Computed values

Formula & Case & Method & Remark & Vertical ionization energy [eV] & Adiabatic ionization energy (the cation is rearranged) [eV] & Adiabatic electron affinity (the anion is rearranged) [eV] & Anion vertical detachment energy (the anion is rearranged) [eV] \\
\hline
gaseous SnCp2 & name: bis(cyclopentadienyl)tin & PBE0-D3(BJ)//ωB97X-D3(BJ) & not checked against measurements & 7.65 & 7.23 & 0.40 & 1.46 \\